Computed values

Q: What does rev-vdW-DF2 give for a 5-atom Rh nanocluster on a single-layer 1T-PtSe2 nanosheet (most stable configuration found, no reaction with the surface) (remark: the same calculation in r2SCAN+rVV10 missed its lab check; rests on an intact structure that is metastable against reacting with the surface)?
A: The energy gain per atom on clustering of isolated adatoms (positive if clustering is favorable) is 0.67 eV.

Q: What does rev-vdW-DF2 on r²SCAN+rVV10 geometries give for the reaction Nb-O + H2S → Nb-SH + H-O of one molecule with one Nb-O bond in Nb2O5 in non-crystalline form (one bond chosen as representative, 2.01 Å long, coordination 5 O at the attacked Nb and 2 Nb at the leaving O, angle at that O 141°) (remark: barely checked against measurements; a learned potential made the glass; probably about 0.2 eV too low, to judge by coupled cluster on molecules; the search is unsure in glasses with a metal; the attacked bond doesn't fully break)?
A: The energy of the activated complex relative to the free gas and the bare glass is 1.06 eV.

Task: estimate the ωB97M-V/SMD//B3LYP-D4 result for the second transition state in the aqueous cleavage of the Si-N bond of Si(CH3)(NH2)2-NHSiH3 (a cluster model of SiCN) by HF with HCl (3 further explicit waters, etchant at 1 mol/L, its parts already together, associative path; at this point: 2 H transfers).
Answer: bond order (Wiberg) of the Si–N linkage to the departing fragment 0.72, IAO partial charge of the central Si 1.71 e and IAO charge on the leaving N -1.14 e

Task: estimate the DD-r²SCAN result for La on Zr's site next to Y on Zr's site in monoclinic ZrO2 in P21/c (in its lowest form at each charge) (remark: the pair may not be bound; not checked against measurements).
Answer: minimum eigenvalue of the elastic dipole tensor P(q = -2), electron chemical potential at the VBM (positive for a defect that expands the host) 19.4 eV, middle eigenvalue of the elastic dipole tensor, charge state -2, EF at the valence band maximum (positive for lattice expansion) 29.4 eV and most positive principal value of the elastic dipole tensor for charge state -2, Fermi level pinned at the VBM (positive for an expansive defect) 34.9 eV

Q: What does r²SCAN+rVV10 + harmonic transition-state theory on rescaled r²SCAN geometries and vibrations give for B migration by the interstitial mechanism in WC in P-6m2 (on the way B takes a site of C and pushes that atom out, in the fastest direction, within the (001) plane, under 1 bar each of B2H6 and H2, as if the solution stayed dilute and no compound formed) (remark: not checked against measurements; a lower path may have been missed)?
A: The log₁₀[Φ/(atoms m⁻¹ s⁻¹)] at 100 °C is -42.8.

Task: estimate the r²SCAN+rVV10 result for the reaction N-H* + Ga(NMe2)3 → N-Ga(NMe2)2* + HNMe2 (first ligand exchange) on β-Si3N4(0001) (NH2: 6.0/nm², NH: 6.0/nm²) (calculated in a cell of 1.50 square nanometers).
Answer: saddle-point distance R(H···N) of the bond formed in the reaction 1.35 Å, saddle-point distance R(Ga···N) of the bond formed in the reaction 2.02 Å, TS bond length of the scissile N-H bond 1.29 Å, TS bond length of the scissile Ga-N bond 2.02 Å and TS imaginary frequency (lower bound) 1286 cm-1

Task: estimate the HSE06-D3//r²SCAN+rVV10 result for aniline adsorbed on fluorinated hexagonal La2O3(0001), with 15.0 F per nm² (adsorbed as the whole molecule, 0.83 per square nanometre) (remark: not checked against measurements; one of several forms of this termination; the surface is metastable, as it has a lower form).
Answer: ΔE_ads (negative means binding) -1.35 eV

Q: What does DFT-r2SCAN give for an ordered alloy with B substituting for 1 of 8 In atoms in indium phosphide (InP) in F-43m, cubic (In7BP8 (F-43m), uncharged cell, pure shear stress on (111) along [11-2], other stresses zero) (remark: not checked against measurements; earlier instabilities weren't tested)?
A: The Δτ_ideal/τ_ideal(pure host) is -7.6 %.

Q: What does PBEsol ΔSCF on r²SCAN+rVV10 geometries give for a C atom (in C8H24N4Ta; bonded to 3 H and N; one of 8 alike) of the adsorbed product of the step O-H* + Ta(NMe2)5 → O-Ta(NMe2)4* + HNMe2 on monoclinic HfO2(-111) hydroxylated to 2.3 bridged and 2.3 terminal OH groups/nm² (adsorbate coverage of 0.76 per nm²) (remark: not checked against measurements; the product may have lower forms)?
A: The C 1s CLS relative to the C bound to 3 H and N in gas-phase PDMAT is 0.02 eV.

Q: What does rev-vdW-DF2//r²SCAN+rVV10 give for initially bare Ge(100), with buckled dimers (p(2×2)), after adsorbing 6.3 I per nm² (1.28 nm² cell) (remark: r2SCAN+rVV10 missed its lab check on level shifts)?
A: The ΔV_vac relative to the unmodified surface, referenced to the bulk-like potential in the slab interior is 0.66 eV.

Task: estimate the DFT-HSE06 result for gallium vacancy near the heterointerface of pseudomorphic Al0.5Ga0.5N grown on GaN(0001) (4.2 Å deep in GaN from interface 2, the N-polar (000-1) face of GaN in contact with Al0.5Ga0.5N, 4-fold N coordinated) (remark: one site in one model; shallow levels aren't counted; the defect moves or rebonds away from this site).
Answer: charge state with minimum formation energy at the GaN VBM 4 e and thermodynamically stable charge state at EF = E_CBM in GaN -3 e

Task: estimate the harmonic transition-state theory on RPBE//rev-vdW-DF2 result for the dissociation of adsorbed CH3CHCHC into adsorbed CH2CHCHC and H on Si/Ti-terminated C54 TiSi2(131) (a < b < c setting).
Answer: decadic logarithm of the forward rate coefficient in s⁻¹ at 200 °C 7.2, decadic logarithm of the forward rate coefficient in s⁻¹ at 300 °C 8.2, decadic logarithm of the forward rate coefficient in s⁻¹ at 400 °C 8.9 and base-10 logarithm of the per-site reverse rate constant in s⁻¹ at 300 °C and unit coverages 8.9

Q: What does one-shot HSE06 on r²SCAN+rVV10 orbitals and geometries give for a free-standing (010) slab of polar orthorhombic (Pca21) HfO2 with 6 cation layers (polar axis c, 2×1 cell, bare, doped with 2 Gd for Hf and 1 O vacancy per 53 Å² cell, dopants in the outermost cation layer at the face with the higher vacuum level before doping) (remark: not checked against measurements)?
A: The dissolution energy of bixbyite Gd2O3 with displaced host cations forming monoclinic HfO2 is -0.099 eV per Gd.

Q: What does rev-vdW-DF2 give for solid La2(C2H12B2N)6 (C2H12B2N has SMILES [BH3-][N+]([BH3-])(C)C) (molecular crystal, space group Pna21, 4 formula units per primitive cell, hypothetical packing copied from the Y analogue)?
A: The volumetric mass density is 1.249 g/cm3, the smallest unit cell dimension is 9.386 Å, the second-smallest lattice parameter, median(a, b, c) is 14.035 Å and the max(a, b, c) is 28.600 Å.

Task: estimate the RPBE//rev-vdW-DF2 result for HCOOH* decomposition to CHOH* + O* over Ru(10-15) in the presence of coadsorbed ethylcyclopentadienyl (EtCp) at 1.8 nm⁻² (1.69 nm² of surface per periodic cell) (remark: an adsorbed state may be short-lived).
Answer: activation energy from the adsorbed reactant 0.99 eV

Q: What does DFT (LDA) give for perovskite SrHfO3 with 1 Bi for Sr and 1 Li for Sr in 8 formula units (lowest arrangement found, stress-free, space group Pm) (remark: not checked against measurements)?
A: The computed band-gap energy is 3.9 eV.

Q: What does LAK on r²SCAN geometries give for an O atom (bonded to 1 Ga and 2 Zn; 3.91 Å from the defect) at an O vacancy (charge +2; the missing O was bonded to 1 Ga and 3 Zn; nearest metals Ga at 2.1 Å, Zn at 2.7 Å, Zn at 2.8 Å, Zn at 2.9 Å and Ga at 3.2 Å) in non-crystalline Ga-Zn oxide of metal composition Ga:Zn = 1:1 (remark: such values missed their lab check; a learned potential made the glass; includes a lasting rearrangement of the glass)?
A: The ¹⁷O quadrupole coupling C_Q (eQV_zz/h) is 3.83 MHz.

Task: estimate the LAK on r²SCAN geometries result for Ge-substituted cubic BN (F-43m) ([Ge] = 1.3×10²¹ cm⁻³, 1.56% of N sites) (neutral dopants in a periodic supercell, lattice constants fixed at the undoped r2SCAN values, 3m site symmetry, without SOC) (remark: not checked against measurements; another form is close in energy, and other methods may prefer it).
Answer: unfolded valence-band group velocity relative to the undoped host at the one-hole-per-dopant Fermi level 0.84, unfolded valence-band spectral weight retained at the filling level for one hole per dopant atom 83 %, fraction of valence-band states on Ge at the Fermi energy set by one hole per dopant 1.1 % and share of the band on the replaced atom before doping, valence band, at the level that one hole per dopant would reach 1.3 %

Q: What does transition-state theory on r²SCAN+rVV10 give for the reaction AsH2C(CH3)3(g) → AsHC(CH3)3* + H* (dissociative adsorption; AsHC(CH3)3 goes to the In atom and H to the As atom) at two bonded surface atoms (bare In and bare As) on adsorbate-free InAs(110) (cell cross-section 1.57 nm² parallel to the surface) (remark: this method missed its lab check on barriers)?
A: The log10[k(400 °C)/s⁻¹], starting from the adsorbed state is 4.2, the log10[k(550 °C)/s⁻¹], starting from the adsorbed state is 5.7 and the log10[k(700 °C)/s⁻¹], starting from the adsorbed state is 6.9.

Task: estimate the transition-state theory on HSE06-D3(BJ)//r²SCAN+rVV10 with a ωB97M-V cluster correction result for the etch step (*C)2(*CF)CF + F(g) → (*C)2CF2 + *CF• (F• breaking the C-C dimer bond) on diamond(100)-(2×1), with one F on each dimer atom (1.01 nm² cell) (remark: r2SCAN+rVV10 missed its lab check on barriers; semilocal DFT tends to lower or remove radicals' barriers).
Answer: base-10 logarithm of the forward rate per unoccupied site in s⁻¹, from the gas at 1 Torr, 25 °C -44.8, base-10 logarithm of the forward rate per unoccupied site in s⁻¹, from the gas at 1 Torr, 250 °C -24.0 and base-10 logarithm of the forward rate per unoccupied site in s⁻¹, from the gas at 1 Torr, 600 °C -12.9

Q: What does r²SCAN+rVV10 give for HNMe2 adsorbed on hydroxylated α-Al2O3(0001), with 5.1 terminal OH and 5.1 bridging OH per nm² (coverage 0.73 per nm², intact) (remark: at best metastable, as a reacted form is lower in r2SCAN+rVV10; a bond of the surface opens)?
A: The substrate deformation energy E_def,sub is 1.25 eV, the adsorbate strain energy (distortion/interaction analysis) is 0.10 eV, the interaction energy of the deformed adsorbate and surface is -2.74 eV and the Ec^nl contribution to E_ads is -0.36 eV.

Q: What does r²SCAN+rVV10 give for a loss peak (mostly the Si-H stretch of SiH bonded to three Si) in the infrared difference spectrum (after less before, reacting groups only, field normal to the surface, 20 cm-1 line width) of the step GeCl4(g) → GeCl3* + Cl* (at two bonded surface atoms (bare Si and bare Si)) on otherwise H-saturated Si(110) surface (cell covering 1.3 square nanometres) (remark: not checked against measurements; the product may have lower forms)?
A: The decrease in IR intensity per cell (single-line equivalent, matched by peak height) is 29 km/mol.

Q: What does r²SCAN+rVV10 give for Hf(NEtMe)4 adsorbed on bare GaAs(110) (adsorbed as the whole molecule, 0.55 per square nanometre)?
A: The shortest Hf(adsorbate)-As(surface) bond length is 2.94 Å, the shortest N(adsorbate)-Ga(surface) bond length is 2.05 Å, the maximum change in Hf–N bond length upon adsorption is 0.236 Å, the maximum change in C–N bond length upon adsorption is 0.034 Å and the maximum change in C–H bond length upon adsorption is 0.011 Å.

Task: estimate the RPBE//r²SCAN+rVV10 result for the reaction Hf(OCH3)* + 3 F* → Hf vacancy + HfF3(OCH3)(g) at a top Hf atom (originally bonded to 6 F; already out on the surface, 6.3 Å from its lattice site) on fluorinated (-111)-oriented slab of monoclinic HfO2 with 18.3 × 10¹⁴ fluorine atoms per cm² (with surface reconstruction, 1.31 nm² surface cell) (remark: not checked against measurements; includes a rearrangement of the surface; the surface has many rebuilt forms, and lower ones may exist; the surface is metastable, as it has a lower form).
Answer: energy cost of releasing the etch product from the surface into the gas phase -0.12 eV

Q: What does DFT-r2SCAN give for Al segregated to the coincidence interface between Ru(0001) and TiN(001) (lowest-energy site, one solute atom per 1.01 nm², 16:11 surface unit cell match, twist angle 4.3°, TiN strain 3.1% and -0.2%) (remark: an idealized interface, with no sites tried inside the TiN)?
A: The distance between the aluminum solute and its closest ruthenium neighbor is 2.50 Å, the distance between the aluminum solute and its closest nitrogen neighbor is 2.84 Å, the distance between the aluminum solute and its closest titanium neighbor is 2.86 Å, the Al solute charge from Bader analysis is 1.72 e and the Voronoi atomic volume of segregated Al is 14.0 Å3.

Q: What does PBEsol on r²SCAN geometries give for a Mn-for-vanadium substitution in vanadium aluminum carbide (V2AlC) in P6_3/mmc, hexagonal (remark: not checked against measurements)?
A: The heat of solution of manganese (references: bulk Mn and bulk V) is 0.97 eV.

Q: What does LAK on r²SCAN geometries give for an O atom (bonded to 1 In, 1 Ga and 2 Zn; 2.54 Å from the defect) at an O vacancy with one H 3.9 Å away (charge -1; as H on metal; the missing O was bonded to 1 Ga and 3 Zn; the metals nearest to the vacant site are Ga at 1.6 Å, Zn at 1.6 Å, Ga at 2.0 Å, Ga at 3.2 Å and Ga at 3.3 Å) in amorphous multicomponent oxide with In, Ga and Zn cations in a mole ratio of 1:3:2 (remark: such values missed their lab check; a learned potential made the glass; it may ionize in a larger cell; metals trap two of the electrons, and in HSE06 such forms are almost never as stable as charge +1; the sign means little, as η is near 1)?
A: The ¹⁷O quadrupole coupling C_Q (eQV_zz/h) is -3.20 MHz.

Q: What does DFT-HSE06 give for Si on B's site beside an adatom of H in free-standing monolayer h-BN (remark: such sites, shapes and spins missed their lab check)?
A: The total magnetic moment (spin only) in charge state +1 is 1 μ_B, the nearest-neighbor Si–N distance in charge state +1 is 1.68 Å, the net Bader charge of Si in the +1 charge state is 2.37 e, the nearest-neighbor H–N distance in charge state +1 is 1.02 Å, the net Bader charge of H in the +1 charge state is 0.43 e and the total magnetic moment (spin only) in charge state 0 is 0.0 μ_B.

Q: What does r²SCAN+rVV10 give for B on the Zn site at the 180° domain boundary on the (21-30) plane in wurtzite ZnO (IDB* model, kink interval 2½ cells, step mechanism: kink motion, charge: +1, wall area per defect: 89 Å²) (remark: not checked against measurements)?
A: The domain-wall propagation barrier in the absence of the defect, at equal wall area is 0.491 eV.

Task: estimate the PBEsol on HSE06 geometries result for Mn on Ga's site in β-Ga2O3 in C2/m (charge -1, spin 5/2, on the Ga site with 6 O at a mean 2.00 Å, about Cs symmetry, nucleus: Ga with 6 O at 1.89 to 2.10 Å, 3.05 Å from the atom with the most spin, mean of 2 alike).
Answer: nuclear quadrupole coupling constant (NQCC) of gallium-69 -6.25 MHz and net spin within the atom's Voronoi cell 0.004 electrons

Q: What does r²SCAN+rVV10 give for a surface O atom (bonded to Si, and to Hf of the adsorbate; 0.3 Å below the adsorbate-free surface's top heavy atom) beside the adsorbed product of the step O-HfCl3* + Me2NNH2 → O-HfCl2(NHNMe2)* + HCl (earlier: HfCl4 binds at O-H and loses Cl as HCl) on α-cristobalite SiO2(101) with 4.9 single silanols per nm² (coverage 0.61 per nm²) (remark: the product may have lower forms)?
A: The oxygen–silicon bond length is 1.60 Å and the distance from surface O to the bonded Hf atom of the adsorbate is 1.95 Å.

Task: estimate the DFT-r2SCAN result for Sc/P co-substituted Hf0.5Zr0.5O2 (monoclinic, P21/c) with cation fractions of 6.25% and 6.25%, respectively (0 GPa, Hf14Zr14Sc2P2O64 quasirandom supercell, single configuration) (remark: not checked against measurements).
Answer: computed band-gap energy (counting any defect levels) 4.3 eV